Computed values

Q: What does HISS+SOC give for Cs2CdGeTe4 (I-42m)?
A: The theoretical band gap is 1.52 eV.

Q: What does r2SCAN give for Ru5Ni3Ir3Co (Imm2)?
A: The magnetic moment is 0.37 μB/atom.

Task: estimate the PBEsol result for substitutional Pd on the Ag site in NiAgCu2In2 intermetallic (P3m1) (1 out of 6).
Answer: density of states within about 0.4 eV of the Fermi level 0.356 states/eV per atom

Q: What does r2SCAN give for the CeCuOS(100) surface (P4/nmm) (5.8 Å thick) (remark: doubtful: it includes the strain energy of another functional's geometry)?
A: The surface energy is 0.95 J/m2.

Q: What does HSE03 give for a (110) surface slab of Ba2MgAu intermetallic (thickness t ≈ 8 Å (ordered-cell indices), Ni substitution at the outermost Au sites)?
A: The theoretical band gap is 0.00 eV.

Task: estimate the r2SCAN result for Hg substituting for In in LaZnIn (P63mc) (1 in 8).
Answer: density of states within about 0.4 eV of the Fermi level 0.484 states/eV per atom

Q: What does r2SCAN give for a neutral P-on-Ga antisite defect (site 3 of 3) in Ga3Al5N7P (P3m1) (48 atoms/cell)?
A: The mean outward shift of the defect site's first shell of neighbours is -0.367 Å and the largest shift of a host atom is 0.664 Å.

Task: estimate the HSE06 result for Pd8Zn2Sb (C2/m).
Answer: density of states within about 0.4 eV of the Fermi level 0.289 states/eV per atom

Q: What does PBEsol give for the (100) surface plane of BaGaAl intermetallic (P4/nmm) (6.7 Å thick)?
A: The work function is 3.04 eV.

Q: What does PBEsol+SOC give for substitutional Fe on the Ru site in barium ruthenate (P6_3mc) (25% Fe substitution)?
A: The net spin moment of the cell is 3.781 μB, the largest spin moment on one atom is 1.504 μB and the largest orbital moment on one atom, in size is 0.155 μB.

Task: estimate the HISS result for the (001) surface plane of Au5Ag6Ga intermetallic (Immm) (11.9 Å thick).
Answer: theoretical band gap 0.00 eV

Q: What does PBEsol+D3(BJ) give for Pb substituting for Bi in Cs3Bi2Cl9 (P321) (1 in 4)?
A: The net spin moment of the cell is 1 μB and the largest spin moment on one atom is 0.188 μB.

Q: What does PBEsol give for PdZnIn4 intermetallic (P4/mmm)?
A: The lowest optical phonon at the zone centre (negative if imaginary) is 71.78 cm⁻¹.

Task: estimate the LDA result for MgScGaSe4 (P222).
Answer: bulk modulus 36 GPa

Task: estimate the HSEsol result for Sn5Ge7 (Cm).
Answer: density of states within about 0.4 eV of the Fermi level 0.035 states/eV per atom

Task: estimate the HSE06 result for NiSe2O5 (C2/c).
Answer: theoretical widest gap near the Fermi level 4.615 eV, theoretical gap between filled and empty levels 4.615 eV and largest spin moment on one atom 1.774 μB